Calculated properties

crystal	case	functional	remark	mean length of the bonds involved in the stretch [Å]
amorphous SiO$_{2}$ with a surface OH density of 4.1 nm⁻²	band of the Si-O stretch of O bonded to Hf and Si (mixed with the symmetric Hf-O stretch of O bonded to Hf and Si; the highest in wavenumber of 3 such; one mode per cell) at the reacting site after the step O-H* + (O)2HfCl2* → (O)3HfCl* + HCl (earlier: HfCl4 binds at O-H and loses Cl as HCl, then the grafted group loses Cl as HCl to another O-H), simulation cell of 1.5 nm²	PBEsol	one small patch, and a learned potential made the glass; the product may have lower forms	1.621